First-principles data

At the DFT (PBEsol) level, a Pd atom occupying a Co lattice site in Ni2In-type MnCoGe (site fraction 1/12) shows a density of states within about 0.4 eV of the Fermi level of 0.773 states/eV per atom, a spin polarisation near the Fermi level of -12.20 %, a net spin moment of the cell of 34.71 μB and a largest spin moment on one atom of 2.686 μB.
According to r2SCAN+D4, Sb8 Te3 (C2/m, monoclinic) has a density of states within about 0.4 eV of the Fermi level of 0.159 states/eV per atom.
According to hybrid DFT (HSE06), neutral Pt on the Zr site (4-fold site) in Ge2 Pt1 Zr6 (P31m, trigonal) (simulation box of 27 atoms) has a density of states within about 0.4 eV of the Fermi level of 0.648 states/eV per atom.
At the HSEsol level, a neutral vacant Hf site (next to 6 N) in C1 Hf1 N1 Nb1 (P3m1, trigonal) (simulation box of 32 atoms) shows a density of states within about 0.4 eV of the Fermi level of 0.271 states/eV per atom.
According to DFT (PBEsol), YScIn2N4 (Cmmm) has a density of states within about 0.4 eV of the Fermi level of 0.084 states/eV per atom.
According to rev-vdW-DF2, C3 Hf4 S1 (R-3m, rhombohedral) has a density of states within about 0.4 eV of the Fermi level of 0.316 states/eV per atom.
According to r2SCAN+SOC, Pt4 Sn1 (C2/c, monoclinic) has a density of states within about 0.4 eV of the Fermi level of 0.567 states/eV per atom.
According to vdW-DF-C09, CoCuAl4 (P3m1) has a density of states within about 0.4 eV of the Fermi level of 0.500 states/eV per atom, a spin polarisation near the Fermi level of -14.23 % and a largest spin moment on one atom of 0.555 μB.
At the r2SCAN+SOC level, an Au atom occupying a Pd lattice site (site 2 of 3) in Bi1 La2 Pd4 Sb3 (P-4m2, tetragonal) (site fraction 1/16) shows a density of states within about 0.4 eV of the Fermi level of 0.400 states/eV per atom.
At the r2SCAN-L level, Ca4Ir2Rh2AlGa (C2) shows a density of states within about 0.4 eV of the Fermi level of 0.466 states/eV per atom.
At the hybrid DFT (HSE06) level, neutral Au on the Pd site (next to 4 Au, 6 Pd and 2 Sb) in Au2 Pd5 Sb1 (C2/m, monoclinic) (simulation box of 32 atoms) shows a density of states within about 0.4 eV of the Fermi level of 0.323 states/eV per atom.
According to r2SCAN+D3(BJ), Au3In4 (C2/m) has a density of states within about 0.4 eV of the Fermi level of 0.353 states/eV per atom.
At the hybrid DFT (HSE06) level, a vanadium atom occupying a Nb lattice site in Mo5 Nb4 (I4/mmm, tetragonal) (site fraction 1/12) shows a density of states within about 0.4 eV of the Fermi level of 0.494 states/eV per atom.
At the r2SCAN+SOC level, Mo1 Pt1 Ru1 Ta1 (Pmmm, orthorhombic) shows a density of states within about 0.4 eV of the Fermi level of 0.711 states/eV per atom.
According to DFT (r2SCAN), Cu4 Ge2 Mn1 Ni1 S8 (Amm2, orthorhombic) has a density of states within about 0.4 eV of the Fermi level of 0.307 states/eV per atom, a spin polarisation near the Fermi level of 2.37 % and a largest spin moment on one atom of 4.104 μB.
At the rMS-RPBEl level, BaSrHg4 (F-43m) shows a density of states within about 0.4 eV of the Fermi level of 0.663 states/eV per atom.
According to DFT (PBEsol), a neutral vacant Hf site in Al2 Cu2 Hf1 Pd2 Zr1 (P-4m2, tetragonal) (simulation box of 32 atoms) has a density of states within about 0.4 eV of the Fermi level of 0.491 states/eV per atom.
According to DFT (r2SCAN), a Ti atom occupying a Ta lattice site in Co1 Si1 Ta1 (Pnma, orthorhombic) (site fraction 1/8) has a density of states within about 0.4 eV of the Fermi level of 0.443 states/eV per atom.
At the DFT (PBEsol) level, a Ge atom occupying a Si lattice site (6-fold site) in Sc3 Si5 (P31m, trigonal) (site fraction 1/15) shows a density of states within about 0.4 eV of the Fermi level of 0.359 states/eV per atom.
At the DFT (r2SCAN) level, a neutral vacant Bi site in Bi1 N2 Sn1 Ti4 (P-6m2, hexagonal) (simulation box of 32 atoms) shows a density of states within about 0.4 eV of the Fermi level of 0.610 states/eV per atom.
According to AM05, Ca2RhPdSn4 (Amm2) has a density of states within about 0.4 eV of the Fermi level of 0.378 states/eV per atom.
At the r2SCAN+SOC level, a neutral Sc vacancy (site 2 of 3) in Sc5TiAs6 (C2/m) (36-atom cell) shows a density of states within about 0.4 eV of the Fermi level of 0.217 states/eV per atom.
According to DFT (r2SCAN), a neutral vacant Se site (next to 6 Zr) in C1 Se1 Ti1 Zr1 (P-6m2, hexagonal) (simulation box of 32 atoms) has a density of states within about 0.4 eV of the Fermi level of 0.339 states/eV per atom.
At the DFT (PBEsol) level, a neutral Hf vacancy in HfZrCS (R3m) (28-atom cell) shows a density of states within about 0.4 eV of the Fermi level of 0.332 states/eV per atom.
According to DFT (PBEsol), Zr substituting for Ta in TaNbRu4Co2 (Pmm2) (1 in 4) has a density of states within about 0.4 eV of the Fermi level of 1.147 states/eV per atom.
At the SOGGA level, neutral Ta on the Cu site in Cu2 Pt9 Ta1 (P4/mmm, tetragonal) (simulation box of 24 atoms) shows a density of states within about 0.4 eV of the Fermi level of 0.740 states/eV per atom.
According to HISS, TcF2Cl2 (Cmmm) has a density of states within about 0.4 eV of the Fermi level of 0.334 states/eV per atom.
At the DFT (r2SCAN) level, C4 Hf5 O1 (C2/m, monoclinic) shows a density of states within about 0.4 eV of the Fermi level of 0.195 states/eV per atom.
According to HISS, a La atom occupying a Ca lattice site in Ca2 Cu4 Mg1 Si3 (C222, orthorhombic) (site fraction 1/6) has a density of states within about 0.4 eV of the Fermi level of 0.316 states/eV per atom.
At the hybrid DFT (HSE06) level, Ca2 Hf1 P3 Pt7 (I-4m2, tetragonal) shows a density of states within about 0.4 eV of the Fermi level of 0.258 states/eV per atom.
According to DFT (PBEsol), neutral Ni on the Cu site (next to 4 Al, 6 Cu and 2 Ni) in Al2 Cu5 Ni1 (P4/mmm, tetragonal) (simulation box of 32 atoms) has a density of states within about 0.4 eV of the Fermi level of 0.398 states/eV per atom.
At the vdW-DF3-opt1 level, As11 Br1 W6 (Cm, monoclinic) shows a density of states within about 0.4 eV of the Fermi level of 0.492 states/eV per atom.